At the PW6B95-D3(BJ)//ωB97X-D3(BJ) level, the pre-reaction adduct in the vapor-phase ligand substitution RhCl(PF3)2 + SiH3N(CH3)2 → Rh(N(CH3)2)(PF3)2 + SiH3Cl (spin singlet) (remark: not checked against measurements) shows a ΔH(298 K) relative to separated reactants of -120.0 kJ/mol.
According to PW6B95-D3(BJ)//ωB97X-D3(BJ), the pre-reaction complex of the gas-phase ligand exchange SnCl2 + AlH3 → SnHCl + AlH2Cl (spin singlet) (remark: not checked against measurements) has a ΔH(298 K) relative to separated reactants of -21.6 kJ/mol.
At the PBE0-D3(BJ)//ωB97X-D3(BJ) level, the gas-phase NbF5 + SiCl3 abstraction product complex before separation into NbF4 and SiCl3F (spin doublet) (remark: not checked against measurements) shows a ΔH(298 K) relative to separated reactants of -132.6 kJ/mol.
According to ωB97M-V//ωB97X-D3(BJ), the post-reactive complex for MoI4 + Al(CH3)3 → Mo(CH3)I3 + Al(CH3)2I (ligand exchange, gas phase) (2S+1 = 3) (remark: not checked against measurements) has a ΔH(298 K) relative to separated reactants of -109.0 kJ/mol.
At the ωB97M-V//ωB97X-D3(BJ) level, the pre-reaction complex of the gas-phase ligand exchange WO2Cl2 + BH3 → WH(O)2Cl + BH2Cl (spin singlet) (remark: not checked against measurements) shows a ΔH(298 K) relative to separated reactants of -89.0 kJ/mol.
According to PW6B95-D3(BJ)//ωB97X-D3(BJ), the reactant complex of the gas-phase reaction HfI4 + Si(OOH)(OSiH3)3 → Hf(OOSi(OSiH3)3)I3 + HI (singlet; second reactant: a molecular model of a hydroperoxide; surface modeled: silica) (remark: not checked against measurements) has a ΔH(298 K) relative to separated reactants of -93.5 kJ/mol.
At the ωB97M-V//ωB97X-D3(BJ) level, the product complex (PC) of WF6(g) + HOSiH2OSiH2OH(g) → W(OSiH2OSiH2OH)F5(g) + HF(g) (singlet; path: proton relay through the neighboring OH; second reactant: a molecular model of a pair of neighbouring silanols; surface modeled: silica) (remark: not checked against measurements) shows a ΔH(298 K) relative to separated reactants of -51.1 kJ/mol.
At the PW6B95-D3(BJ)//ωB97X-D3(BJ) level, the pre-reactive complex for the oxidative addition reaction MoI4 + NH3 → MoH(NH2)I4 in the gas phase (2S+1 = 3) (remark: not checked against measurements) shows a ΔH(298 K) relative to separated reactants of -87.8 kJ/mol.
At the PBE0-D3(BJ)//ωB97X-D3(BJ) level, the reactant-complex minimum on the gas-phase potential energy surface for the protolysis AlF3 + CH3CH(CH3)OH → Al(CH3CH(CH3)O)F2 + HF (spin singlet) (remark: not checked against measurements) shows a ΔH(298 K) relative to separated reactants of -151.1 kJ/mol.
At the r2SCAN-D4//ωB97X-D3(BJ) level, the reactant-complex minimum on the gas-phase potential energy surface for the protolysis Zn(C2H5)2 + (CH3)2NNH2 → Zn(CH3N(CH3)NH)(C2H5) + C2H6 (spin singlet) (remark: not checked against measurements) shows a ΔH(298 K) relative to separated reactants of -46.6 kJ/mol.
At the PW6B95-D3(BJ)//ωB97X-D3(BJ) level, an intermediate of the gas-phase reaction Hf(CH3O)(MeCp)2(CH3) + cyclo[NHSiH2NHSiH2] → Hf(NHSiH2NHSiH2OCH3)(MeCp)2(CH3) (singlet, with both the old and the new bonds; second reactant: a molecular model of a silazane ring of two Si; surface modeled: silicon nitride) (remark: not checked against measurements; a structure keeps a stray imaginary mode) shows a ΔH(298 K) relative to separated reactants of -72.5 kJ/mol.
At the PBE0-D3(BJ)//ωB97X-D3(BJ) level, a gas-phase ligand-exchange intermediate (reactants CoCl2 + Al(CH3)3, products Co(CH3)Cl + Al(CH3)2Cl) (quartet, with both the old and the new bonds) (remark: not checked against measurements) shows a ΔH(298 K) relative to separated reactants of -133.4 kJ/mol.
According to PBE0-D3(BJ)//ωB97X-D3(BJ), the pre-reaction adduct for gas-phase formation of Si(CH3)3(OC6H5) and CH3OH from Si(CH3)3(OCH3) and C6H5OH (singlet; second reactant: a molecular model of a phenolic hydroxyl; surface modeled: an oxidised carbon mask, or a resist) (remark: not checked against measurements) has a ΔH(298 K) relative to separated reactants of -35.5 kJ/mol.
At the PW6B95-D3(BJ)//ωB97X-D3(BJ) level, the prereaction complex for gas-phase formation of MoO(OSi(NH2)3)F3 and HF from MoOF4 and Si(OH)(NH2)3 (singlet; second reactant: a molecular model of a silanol on nitride; surface modeled: silicon nitride) (remark: not checked against measurements) shows a ΔH(298 K) relative to separated reactants of -99.4 kJ/mol.
At the r2SCAN-D4//ωB97X-D3(BJ) level, the pre-reaction complex of the gas-phase ligand exchange WCl6 + AlI3 → WCl5I + AlClI2 (spin singlet) (remark: not checked against measurements) shows a ΔH(298 K) relative to separated reactants of -49.8 kJ/mol.
According to r2SCAN-D4//ωB97X-D3(BJ), the reactant complex of the gas-phase ligand exchange Ta(CH3)3Cl2 + BH3 → TaH(CH3)3Cl + BH2Cl (singlet) (remark: not checked against measurements) has a ΔH(298 K) relative to separated reactants of -120.1 kJ/mol.
At the PBE0-D3(BJ)//ωB97X-D3(BJ) level, the reactant complex of the gas-phase reaction MoO2Br2 + Si(O)(OSiH3)2 → MoO2(OSiBr(OSiH3)2)Br (singlet; second reactant: a molecular model of a silanone, which is an Si=O; surface modeled: silica) (remark: not checked against measurements) shows a ΔH(298 K) relative to separated reactants of -54.0 kJ/mol.
At the PBE0-D3(BJ)//ωB97X-D3(BJ) level, the pre-reaction complex of the gas-phase ligand exchange MoO2Br2 + AlCl3 → MoO2BrCl + AlBrCl2 (spin singlet) (remark: not checked against measurements) shows a ΔH(298 K) relative to separated reactants of -93.7 kJ/mol.
At the PBE0-D3(BJ)//ωB97X-D3(BJ) level, the reactant complex of the gas-phase oxidative addition Rh(C2H4)Cp + H2O → RhH(C2H4)Cp(OH) (spin singlet) (remark: not checked against measurements) shows a ΔH(298 K) relative to separated reactants of -56.2 kJ/mol.
According to ωB97M-V//ωB97X-D3(BJ), the reactant complex of the gas-phase reaction WCl5 + cyclo[CH2SiH2CH2SiH2] → W(CH2SiH2CH2SiH2Cl)Cl4 (doublet; second reactant: a molecular model of a carbosilane ring of two Si; surface modeled: a low-k organosilicate) (remark: not checked against measurements; strong spin-orbit coupling is left out) has a ΔH(298 K) relative to separated reactants of -31.8 kJ/mol.
According to ωB97M-V//ωB97X-D3(BJ), an intermediate of the gas-phase ligand exchange Co(acac)2 + AlH3 → CoH(acac) + AlH2(acac) (quartet, with both the old and the new bonds; acac: acetylacetonate) (remark: not checked against measurements) has a ΔH(298 K) relative to separated reactants of -133.6 kJ/mol.
At the ωB97M-V//ωB97X-D3(BJ) level, an intermediate of the gas-phase ligand exchange Ti(N(CH3)2)4 + SiH2Cl2 → Ti(N(CH3)2)3Cl + SiH2ClN(CH3)2 (singlet state, off-pathway, with both old and new bonds present) (remark: not checked against measurements) shows a ΔH(298 K) relative to separated reactants of -26.8 kJ/mol.
At the r2SCAN-D4//ωB97X-D3(BJ) level, the reactant adduct of the vapor-phase abstraction step CoCl2 + CH3 → CoCl + CH3Cl (2S+1 = 3) (remark: not checked against measurements; spin-contaminated) shows a ΔH(298 K) relative to separated reactants of -129.5 kJ/mol.
At the PW6B95-D3(BJ)//ωB97X-D3(BJ) level, the product complex (PC) of HN(CH3)2(g) + Si(OCH3)(OSiH3)3(g) → Si(OH)(OSiH3)3(g) + N(CH3)3(g) (singlet; second reactant: a molecular model of a methoxy group; surface modeled: silica) (remark: not checked against measurements) shows a ΔH(298 K) relative to separated reactants of -80.4 kJ/mol.